Computed values

At the TASK level, a near-interface O vacancy with both H and F added, for a-SiO2 on a-InGaZnO4 (z = 1.2 Å into amorphous InGaZnO4, with z = 0 at interface 2) (remark: one site in one model; the glass itself may hold the carrier; the same calculation in HSE06 missed its lab check) shows a (+2/0) charge transition level above the a-InGaZnO4 VBM of 2.10 eV.